DFT results

Formula	Space group	Method	Independent-particle electronic dielectric constant	Spread of the absorption onset energy E_onset between polarisations [eV]	Photovoltaic efficiency limit for an absorber thickness of 500 nm [%]	Absorption coefficient at 589 nm [per μm]
tetragonal Rb2SeBr4	P4/mmm	r2SCAN+rVV10 with independent particles and HSE06's gap	3.84	2.38	0.2	0.00